DFT results

Q: What does PBEsol ΔSCF on r2SCAN+rVV10 geometries give for a Cl atom (bonded to Hf; accepting an H bond from O; Cl-Hf 2.37 Å; one of 2 alike) of intact adsorbed HfCl4 on silanol-terminated SiO2 (α-cristobalite, (101) face) with 4.9 single ≡Si–OH sites per nm² (areal coverage of 0.61 per square nanometer) (remark: its lab check passed, but had no case like this)?
A: The core-level Cl 2p3/2 binding energy (from the vacuum level of the adsorbate-free surface, calibrated to one measured line) is 204.84 eV.